Relaxed structures from a DFT study of B at the Σ3 (112)[1-10] symmetric tilt grain boundary in fcc Cu

They can include metastable forms and reference structures, such as a clean host or a free molecule. Learned potentials proposed many of the starting structures, and made any amorphous part.

A bicrystal and its third vector (BCu58), relaxed in r2SCAN:
59
Lattice="2.5284 0 0 0 6.1932 0.0042 0.0001 0.0285 42.8256" pbc="T T T"
Cu 1.262 4.109 0.84
Cu 2.527 0.02 0.936
Cu 2.527 2.301 2.011
Cu 1.262 0.375 2.967
Cu 2.527 4.479 3.196
Cu 1.263 2.532 4.193
Cu 2.527 0.493 5.03
Cu 1.262 4.619 5.521
Cu 2.526 2.591 6.378
Cu 1.262 0.521 7.147
Cu 2.526 4.653 7.773
Cu 1.262 2.602 8.561
Cu 2.526 0.535 9.303
Cu 1.262 4.668 9.986
Cu 2.526 2.61 10.744
Cu 1.262 0.546 11.479
Cu 2.526 4.679 12.182
Cu 1.262 2.617 12.927
Cu 2.526 0.557 13.667
Cu 1.262 4.692 14.365
Cu 2.526 2.631 15.11
Cu 1.262 0.572 15.862
Cu 2.526 4.706 16.538
Cu 1.262 2.637 17.297
Cu 2.526 0.613 18.076
Cu 1.262 4.708 18.7
Cu 2.527 2.679 19.519
Cu 1.262 0.659 20.318
B 2.527 5.108 20.288
Cu 1.262 3.782 21.387
Cu 2.527 5.816 22.246
Cu 1.263 1.705 22.762
Cu 2.527 3.723 23.604
Cu 1.263 5.806 24.373
Cu 2.527 1.671 25.006
Cu 1.263 3.726 25.785
Cu 2.527 5.789 26.53
Cu 1.263 1.658 27.214
Cu 2.527 3.717 27.971
Cu 1.263 5.783 28.703
Cu 2.527 1.652 29.413
Cu 1.263 3.713 30.157
Cu 2.527 5.776 30.885
Cu 1.263 1.645 31.605
Cu 2.527 3.705 32.344
Cu 1.263 5.767 33.069
Cu 2.527 1.637 33.79
Cu 1.263 3.698 34.538
Cu 2.527 5.76 35.253
Cu 1.263 1.631 35.97
Cu 2.527 3.693 36.741
Cu 1.263 5.75 37.432
Cu 2.527 1.625 38.141
Cu 1.263 3.685 38.965
Cu 2.527 5.736 39.594
Cu 1.263 1.621 40.298
Cu 2.527 3.647 41.265
Cu 1.263 5.778 41.714
Cu 1.263 1.935 42.683
